Calculations on a germanium atom occupying an arsenic lattice site in Ga4P2AsSb (Amm2, No. 38) (1 in 4) with DFT-LDA (remark: doubtful: it includes the strain energy of another functional's geometry) yield an energy of substitution of 0.86 eV. Calculations on a scandium atom occupying a titanium lattice site in titanium aluminide (P-6m2, No. 187) (1 in 18) with DFT (PBEsol) yield an energy of substitution of 0.29 eV. Calculations on Ge substituting for Sb in rhombohedral Sb (R-3m) (1 in 32) with PET-MAD-S 1.6 (machine-learned potential) yield an energy of substitution of 0.37 eV. Calculations on a phosphorus atom occupying a sulfur lattice site (site 1 of 2) in Al4TeSeS2 (P3m1, No. 156) (1 in 8) with PBE+D3(BJ) yield an energy of substitution of 1.93 eV. Calculations on a tin atom occupying an aluminum lattice site (site 2 of 3) in Al3GaO6 (aluminum gallium oxide) (R3, No. 146) (1 in 12) with PET-OMat-S (machine-learned potential) yield an energy of substitution of 5.71 eV. With DFT (r2SCAN), we obtain for Sb substituting for As in RbKAs2F12 (P-1) (1 in 4) (remark: doubtful: it includes the strain energy of another functional's geometry) an energy of substitution of -1.02 eV. Calculations on a gallium atom occupying a magnesium lattice site (7-fold site) in magnesium antimonide (P-3m1, No. 164) (1 in 27) with DFT (PBEsol) (remark: doubtful) yield an energy of substitution of 0.83 eV. Calculations on an aluminum atom occupying a germanium lattice site (next to 4 Ge) in Ge2Si (Imma, No. 74) (1 in 20) with MACE-MPA-0 (machine-learned potential) yield an energy of substitution of 0.19 eV. With WC, we obtain for an antimony atom occupying a silicon lattice site in HfSiC2 (P63mc, No. 186) (under +0.8% of biaxial strain in the (0001) plane (on the ordered crystal's own axes), 1 in 8) (remark: doubtful: it includes the strain energy of another functional's geometry) an energy of substitution of 2.65 eV. With MACE-MPA-0 (machine-learned potential), we obtain for a tin atom occupying an arsenic lattice site (site 2 of 5) in Ga2In4PAs5 (P3m1, No. 156) (1 in 15) an energy of substitution of 0.97 eV. Calculations on a molybdenum atom occupying a vanadium lattice site in cobalt metavanadate (C2/m, No. 12) (1 in 6) with DFT (PBEsol) yield an energy of substitution of 1.42 eV. Calculations on Fe substituting for Ga in a sheet of GaSe (1 in 18) with DFT (PBEsol) yield an energy of substitution of 2.20 eV.